At the r²SCAN+rVV10 level, Al2HgS4 (I-4, No. 82) shows a largest principal effective mass of holes of 2.35 m0, a vertical energy spacing from the valence band edge to the next band below of 0.32 eV, a minimum vertical separation between the two lowest conduction bands near the CBM of 1.36 eV and a closest approach in energy of the top valence band to the next lower band around the VBM of 0.00 eV.
According to DFT-r2SCAN, Rb3NaF4 (R-3m) has a static dielectric constant of 6.8.